Calculated properties

[BEEF-vdW on rescaled rev-vdW-DF2 geometries] hexagonal MoSi2(10-11) surface (Si-terminated) containing one Nb-on-Mo point defect at a depth of 2.4 Å (remark: the same calculation in rev-vdW-DF2 missed its lab check on pure metals): formation energy of substitutional Nb on the Mo site (referenced to the elemental solids) = 0.06 eV, impurity segregation energy, E(this site) − E(same site type 4.6 Å deep) = 0.19 eV
[HSE06] a Ga vacancy near the interface of pseudomorphic Al0.5Ga0.5N on GaN(0001), 1.6 Å into the GaN from interface 2, the N face, (000-1), of GaN against Al0.5Ga0.5N, at a site bonded to 4 N (remark: one site in one model; a broken-symmetry spin state): spin-only total magnetic moment of the supercell, charge state +1 = 0.00 Bohr magnetons, minimum nitrogen–nitrogen separation across the vacancy in the +1 charge state = 3.58 angstrom, maximum Hirshfeld spin moment on a single atom (N), charge state +1 = 0.76 Bohr magnetons
[rev-vdW-DF2] reaction AlH3(N(CH3)3)* → AlH3* + N(CH3)3* on Ru(0001) precovered with 1.3 hfac per nm², 1.59 nm² cell, hfac: hexafluoroacetylacetonate (remark: this method missed its lab check on clean surfaces' barriers; the clean surface's value is doubtful; the clean surface's cell may differ in width): change in apparent activation energy relative to the clean surface, both measured from the gas phase = 0.06 eV
[CCSD(T)//ωB97X-D3(BJ)] protonolysis reaction TaBr2F3(g) + HF(g) → TaBrF4(g) + HBr(g) (remark: the same calculation in ωB97M-V missed its lab check on transition metals' reaction enthalpies): enthalpy change of the reaction at 298 K = -31.2 kJ/mol
[r²SCAN+rVV10//rev-vdW-DF2] MoCl5 adsorbed on Mo(110) with a precoverage of 10.7 CO nm⁻², lateral cell area: 1.12 nm² (remark: the same calculation in rev-vdW-DF2 missed its lab check on clean surfaces; an adsorbed state may be short-lived; only a state on top of the layer, and a chemisorbed one may have been missed; it may split as it lands): ΔE_ads (negative for stable adsorption) = -0.37 eV
[rev-vdW-DF2] Si/Ti-terminated TiSi(210) with one Ti atom 0.4 Å below the surface replaced by Pd, in the b < c < a setting: perpendicular height of palladium measured from the outermost atoms of the clean surface = -0.55 angstrom, off-site relaxation distance of palladium = 0.14 angstrom, Pd–Si nearest-neighbour distance = 2.39 angstrom, Pd–Ti nearest-neighbour distance = 2.96 angstrom, Bader effective charge of Pd = -0.68 e, largest atomic displacement in the host lattice = 0.08 angstrom
[r²SCAN] amorphous oxide of In and Zn in the atomic ratio 1:1, In atom (bonded to 5 O; to 4 O without the defect; 3.41 Å from the defect) at an O vacancy with one H 3.4 Å away (charge -1; as H on metal; the missing O was bonded to 3 In and 1 Zn; the metals nearest to the vacant site are Zn at 1.6 Å, In at 1.9 Å, In at 1.9 Å, In at 2.8 Å and In at 3.4 Å) (remark: not checked against measurements; a learned potential made the glass; it may ionize in a larger cell; metals trap two of the electrons, and in HSE06 such forms are almost never as stable as charge +1; without the cell's charged background, about 0.2 eV higher per unit of positive charge; with the core hole its sign may differ): initial-state contribution to the In 1s binding energy shift from the average over In atoms in the defect-free film = -0.47 eV, initial-state indium 1s core-electron binding energy minus that of the same atom without the defect = -0.47 eV
[PBEsol] (2×1) Ge(001) with H termination everywhere else, band of the umbrella of GeH3 bonded to Ge (2 modes per cell) at the reacting site after the step Ge2H6(g) → GeH3* + GeH3* (at the two atoms of one dimer (bare Ge and bare Ge)), A_cell = 2.6 nm² (remark: not checked against measurements; the product may have lower forms): IR band intensity per simulation cell (electric field along the surface normal) = 160 km/mol
[r²SCAN] Hf_Zn-doped Zn2SnO4 (P4122) at 12.5% site fraction, 3.1×10²¹ Hf/cm³, periodic array of neutral dopants, site beside 6 O, at the undoped r2SCAN lattice, a competing form, site symmetry 2 (remark: not checked against measurements): energy difference from the preferred form (site symmetry 1) = 0.05 eV, average bond length around Hf = 2.074 angstrom, minimum nearest-neighbour distance of Hf = 2.008 angstrom, longest Hf nearest-neighbor bond length = 2.126 angstrom, magnitude of the Hf off-centring from the lattice site = 0.01 angstrom
[PW6B95-D3(BJ)//ωB97X-D3(BJ)] vapor-phase conversion of TaF5 and GeH4 into TaHF4 and GeH3F by exchange of ligands (remark: not checked against measurements; the saddle lies below the separated products): ΔH‡ (298 K, singlet path, vs. separated reactants) = 91.2 kJ/mol
[r²SCAN ΔSCF on HSE06 geometries] pseudomorphic Al0.25Ga0.75N on GaN(0001), Ga atom (bonded to 1 H at 1.83 Å and 4 N at 1.97 to 2.03 Å; bonded to the added H; 1.6 Å into the GaN from the interface at the N face (000-1) of GaN) at interstitial H (charge -1; 2.3 Å into the GaN from the interface at the N face (000-1) of GaN) in a stack (remark: atoms' shifts narrowly missed their lab check; one small model of the interface; the alloy is an ordered stand-in): ΔEB(Ga 2p) with respect to the mean EB inside the GaN without the defect = -0.73 eV
[HSE06] P42/nmc-phase ZrO2 whose cation sites are 3.12% Sc and whose anion sites are 1.56% H, zero external stress, random alloy modelled by one Zr31ScO63H SQS (remark: the same calculation in r2SCAN+rVV10 missed its lab check): mean static k value at fixed strain = 50.9, minimum principal value of the static relative permittivity tensor at fixed strain = 18.6, middle principal static relative permittivity at fixed strain = 66.6, greatest principal value of the static relative permittivity tensor at zero strain change = 67.5
[harmonic transition-state theory on RPBE//rev-vdW-DF2] reaction AlCpI2* → AlI2* + (Cp)* on Al-terminated Ni2Al3(10-11): log10 of the reverse rate constant in s⁻¹ at 300 °C, per site at unit coverages = 2.2, log10 of the reactive sticking coefficient at 300 °C = -0.4
[r²SCAN ΔSCF on r²SCAN+rVV10 geometries] ZnO(10-10) (wurtzite), hydroxylated, with 3.0 terminal OH/nm², 3.0 bridging OH/nm² and 3.0 H2O/nm², Ga atom (in C2H6Ga; bonded to 2 C, and to 2 O of the surface) of the adsorbed product of the step O-H* + GaMe3 → O-GaMe2* + CH4, at a coverage of 0.75/nm² (remark: not checked against measurements; the product may have lower forms): shift in gallium 2p3/2 core-electron binding energy (ΔCEBE) from Ga bonded to 3 C in the free Ga(CH₃)₃ molecule = -1.41 eV, initial-state contribution to the Ga 2p3/2 core-level binding-energy shift relative to Ga bonded to 3 C in gaseous GaMe3 = -0.53 eV, ΔBE_FS of Ga 2p3/2 relative to Ga bonded to 3 C in gaseous TMGa = -0.88 eV
[r²SCAN] cubic RuSi [Pm-3m], [100] tensile test under a steady hydrostatic tensile preload of 2 GPa, otherwise free to deform, stress and strain zeroed after preloading: bond length d of the most stretched Ru–Ru pair at a tensile strain of 0% = 2.920 angstrom, bond length d of the most stretched Ru–Ru pair at a tensile strain of 1% = 2.950 angstrom, bond length d of the most stretched Ru–Ru pair at a tensile strain of 2.5% = 2.993 angstrom, bond length d of the most stretched Ru–Ru pair at a tensile strain of 5% = 3.066 angstrom, bond length d of the most stretched Ru–Ru pair at a tensile strain of 7.5% = 3.139 angstrom
[HSE06] pair of neighbouring O_Te substitutional defects in the same plane of a free-standing 2H-MoTe2 monolayer (remark: the spin is unsure; may be a broken-symmetry spin state; such sites, shapes and spins missed their lab check): total spin magnetisation (q = -2) = 2 Bohr magnetons
[ωB97M-V//ωB97X-D3(BJ)] gas-phase dissociation Ru(NMe2)⁺ → Ru + NMe2⁺ (rearranged) (remark: not checked against measurements; a ground state's spin is unsure; an atom's spin-orbit lowering may be too small): ΔE of dissociation at 0 K = 1.34 eV
[PBEsol on rescaled r²SCAN geometries] hexagonal Re [P63/mmc], freestanding 0.72 nm thick membrane with (10-10) surface orientation, made, 6 atomic planes, top and bottom Re-terminated and truncated 0.80 Å above the next plane, [1-210] transport at 300 K (remark: not checked against measurements): width-normalized ballistic conductance at ΔEF = -0.2 eV = 14.4 G₀/nm, width-normalized ballistic conductance at ΔEF = -0.1 eV = 13.4 G₀/nm, width-normalized ballistic conductance at ΔEF = +0.1 eV = 12.0 G₀/nm, width-normalized ballistic conductance at ΔEF = +0.2 eV = 12.5 G₀/nm
[HSE06] monoclinic ZrO2 [P21/c], complex of a Ta atom occupying a Zr lattice site and a Ga atom occupying a Zr lattice site, charge +1, spin 1/2, about C1 symmetry, nucleus: Ga with 6 O at 1.91 to 2.15 Å, part of the defect, 2.15 Å from the atom with the most spin (remark: a lower, rearranged state exists): ⁶⁹Ga quadrupole coupling constant = 21.9 MHz, η_EFG = 0.80, spin-up minus spin-down electron count in the atom's Voronoi cell = -0.007 electrons, local s-channel spin population (PAW-sphere projection) = -0.003 electrons, net p-electron spin within the atom's projector augmented-wave sphere = -0.005 electrons, atomic d spin population ρd (PAW sphere) = -0.001 electrons
[HSE06] interstitial O near the interface of monoclinic HfO2(001) on amorphous SiO2, 2.1 Å into the monoclinic HfO2 from interface 1, bonded to 1 O at charge +2, bonded to 1 Hf + 2 Si at charge -2 (remark: one site in one model; the defect moves or rebonds away from this site): spin-only total magnetic moment of the supercell, charge state -2 = 0.00 Bohr magnetons, distance from the O atom to its nearest bonded neighbor, Si, in the -2 charge state = 1.618 angstrom, IAO charge of the O atom, charge state -2 = -0.86 e
[PBE0-D3(BJ)/SMD//B3LYP-D4] the aqueous cleavage of the Si-O bond of Si(OSiH3)F2-OSiH3 (a cluster model of SiO2) by water, 2 further explicit waters, in pure water, associative path (remark: this method missed its lab check): Gibbs free energy of activation ΔG‡ at 25 °C for the greatest climb from the reactants or any previously reached minimum = 58.1 kJ/mol, log₁₀(k_TST/s⁻¹) per bond (pure H₂O, 25 °C) = 2.6
[HSE06 on r²SCAN geometries] amorphous oxide of In and Ga in the atomic ratio 3:1, In atom (bonded to 5 O; 2.86 Å from the defect) at interstitial H (charge -1; as a hydroxyl; nearest metals Ga at 2.4 Å, In at 2.6 Å, In at 2.7 Å, In at 2.8 Å and In at 2.9 Å) (remark: such values missed their lab check, which had only other elements; a learned potential made the glass; metals trap two of the electrons, and in HSE06 such forms are almost never as stable as charge +1; includes a lasting rearrangement of the glass): C_Q (e²qQ/h) of ¹¹⁵In = 404 MHz
[HSE06] alpha-GaN, Ir interstitial, charge +2, spin 1/2, about Cs symmetry, nucleus: Ir with 3 N at 1.74 to 2.18 Å and 4 Ga at 2.33 to 2.73 Å, part of the defect and with the most spin (remark: this charge is never the stable one): spin-up minus spin-down electron count in the atom's Voronoi cell = 0.518 electrons, local s-channel spin population (PAW-sphere projection) = 0.055 electrons, net p-electron spin within the atom's projector augmented-wave sphere = 0.006 electrons, atomic d spin population ρd (PAW sphere) = 0.474 electrons, atomic f spin population ρf (PAW sphere) = 0.001 electrons
[HSE06-D3(BJ) on r²SCAN+rVV10 geometries] a parallel bilayer of GaSe-type InS on SnSe2 in AbC CaaC stacking, sites lettered from the bottom, anions in capitals, strained to a common lattice (remark: not checked against measurements): change in electrostatic potential from the bottom vacuum to the top vacuum = 12.0 mV